HSE06 run on AuSe6Cl2 in P-1 finished: computed smallest direct band-gap energy Eg,dir = 1.15 eV
r²SCAN run on ν-DyBO3 finished: electron effective mass mn* (density of states) = 4.3 mₑ, effective density of states in the conduction band at 300 K = 2.2e+20 cm⁻³, gap to the next-higher conduction band = 0.19 eV, effective mass of holes = 2.5 mₑ, DOS effective mass m*_DOS (holes) = 3.2 mₑ, NV (300 K) = 1.4e+20 cm⁻³
r²SCAN run on CsBa2Ta3O10 in P4/mmm finished: volume per atom = 16 Å³/atom
r²SCAN run on Ta2ZnGa2Al3 in P-4m2 finished: average Ta Bader charge = -0.28 e, average Zn Bader charge = -0.33 e, average Ga Bader charge = -0.72 e, average Al Bader charge = 0.78 e